## Ti₃Al(0001)/Th(110) junction
r²SCAN+rVV10 results
work of interfacial separation: 2.78 J/m2
shortest nearest-neighbor distance across the interface: 2.64 Å
ΔΦ (Ti₃Al relative to Th): 1.18 eV

## Cu₂O(111) on CaCrO₄(110)
r²SCAN+rVV10 with HSE06 band edges results
band offset VBM(Cu₂O) − VBM(CaCrO₄): 2.45 eV
band offset CBM(Cu₂O) − CBM(CaCrO₄): 0.84 eV